LDA predicts that a two-dimensional structure of HfPtSe2Te2 (-1.5% in-plane biaxial strain) (remark: doubtful) has a work function Φ of 4.8 eV.
LDA predicts that a sheet of WAsBr (+1% biaxial strain in its plane) has a work function Φ of 4.7 eV.
PBE gives a two-dimensional structure of CIY (-1.2% in-plane biaxial strain) a work function Φ of 4.4 eV.
PBEsol gives a two-dimensional structure of NbS6W2 (-2.4% uniaxial strain along the shortest lattice vector) a work function Φ of 5.8 eV.
LAK gives a two-dimensional structure of Nb4Se4Si (lattice parameters set to Nb4SiTe4 values) a work function Φ of 5.4 eV.
PBE predicts that a two-dimensional structure of Nb3I8 (triniobium octaiodide) has a work function Φ of 4.1 eV.
PBE gives a two-dimensional structure of PdS4Se2Ta2 a work function Φ of 5.5 eV.
PBE gives a two-dimensional structure of MoReS2Te2 (-2.4% uniaxial strain along the shortest lattice vector) (remark: doubtful) a work function Φ of 3.7 eV.
r2SCAN predicts that a two-dimensional structure of HfMoS4 has a work function Φ of 6.3 eV.
r2SCAN gives a two-dimensional structure of ordered In2S1.5Te1.5 a work function Φ of 5.4 eV.
PBE predicts that a two-dimensional structure of MoNb2S8Sn (+1.6% uniaxial strain along the shortest lattice vector) has a work function Φ of 5.9 eV.
PBEsol predicts that a two-dimensional structure of Mo3Se8Ta has a work function Φ of 5.4 eV.